Calculated properties

- a-InGaZnO₄ (low density, 5.53 g/cc), O atom (bonded to 2 In, 1 Ga and 1 Zn; to 1 In, 1 Ga and 1 Zn without the defect; 3.45 Å from the defect) at interstitial H (charge -1; as H on metal; nearest metals In at 1.7 Å, Zn at 2.7 Å, In at 2.7 Å, Zn at 3.9 Å and Ga at 3.9 Å): DFT-r2SCAN (remark: such values missed their lab check; a learned potential made the glass; usually not the lowest form at this charge; includes a lasting rearrangement of the glass) quadrupole coupling C_Q of ¹⁷O 3.79 MHz, field-gradient asymmetry η 0.13